Computed values

Calculations on BAlSb2 in P-4m2 (+2.4% uniaxial strain along [110]) with DFT-PBE yield a minimum optical phonon frequency ω<sub>min</sub> at the Γ point (imaginary modes negative) of 76.47 cm-1.
With SevenNet-0 (machine-learned potential), we obtain for trigonal InGa<sub>3</sub>Al<sub>2</sub>Sb<sub>6</sub> in P3m1, no. 156 a minimum optical phonon frequency ω<sub>min</sub> at the Γ point (imaginary modes negative) of 24.08 cm-1.
With DFT-PBE, we obtain for cubic In<sub>4</sub>SbP<sub>3</sub> in P-43m, no. 215 ((001)-plane biaxial strain: +2.4%) a minimum optical phonon frequency ω<sub>min</sub> at the Γ point (imaginary modes negative) of 62.94 cm-1.
Calculations on trigonal HfNb<sub>2</sub>CN<sub>2</sub> in P3m1, no. 156 with PET-OMAD-S (machine-learned potential) yield a minimum optical phonon frequency ω<sub>min</sub> at the Γ point (imaginary modes negative) of 112.3 cm-1.
With PET-OMat-S (machine-learned potential), we obtain for hexagonal Nb<sub>4</sub>TaC<sub>2</sub>N<sub>3</sub> in P-6m2, no. 187 a minimum optical phonon frequency ω<sub>min</sub> at the Γ point (imaginary modes negative) of 83.56 cm-1.
Calculations on HgZnTe2 in R3m (+1.2% biaxial strain in the (0001) plane) with DFT-PBE yield a minimum optical phonon frequency ω<sub>min</sub> at the Γ point (imaginary modes negative) of 43.17 cm-1.
With SevenNet-l3i5+D3(BJ) (machine-learned potential), we obtain for K2ClBr in R-3m a minimum optical phonon frequency ω<sub>min</sub> at the Γ point (imaginary modes negative) of 83.99 cm-1.
With DFT-r2SCAN, we obtain for C54 RuAl<sub>2</sub> (-1% strain applied along the [100] axis) a minimum optical phonon frequency ω<sub>min</sub> at the Γ point (imaginary modes negative) of 138.7 cm-1.